First-principles data

When the ligand transfer F* + SiHCl(CH3)2 → Cl* + SiHF(CH3)2, which hands Cl to a top Zr atom (originally bonded to 6 F) on β-ZrF4(-111) (1.80 nm² cell) is calculated with transition-state theory on ωB97M-V//r2SCAN+rVV10 (remark: r2SCAN+rVV10 missed its lab check on barriers; the barrier may be largely the molecule's release from another site), the common logarithm of the reaction frequency per free site in s⁻¹ at 150 °C, gas supplied at 1 Torr is -4.5, the common logarithm of the reaction frequency per free site in s⁻¹ at 250 °C, gas supplied at 1 Torr is -3.6, the common logarithm of the reaction frequency per free site in s⁻¹ at 350 °C, gas supplied at 1 Torr is -2.9, the log10 of the rate coefficient in s⁻¹ for crossing the activation barrier from the adsorbed state, 150 °C is 0.2, the log10 of the rate coefficient in s⁻¹ for crossing the activation barrier from the adsorbed state, 250 °C is 2.5 and the log10 of the rate coefficient in s⁻¹ for crossing the activation barrier from the adsorbed state, 350 °C is 4.0.